Calculated properties

crystal; space group; case; functional; remark; electron capture cross-section σn at 300 K via direct multiphonon emission, defect charge q = 0 before capture [cm²]
InGaZnO4 (indium gallium zinc oxide); P2/m; Ga-site Al adjacent to Zn-site Li, ordered-cation model, N↑ − N↓ equivalent to 1 μB at q = 0 and 0 μB at q = -1; DD-r2SCAN + one-dimensional multiphonon theory with HSE06 coupling; "the pair isn't bound at some charges; such values missed their lab check badly, and real capture can be far faster"; 1.4e-21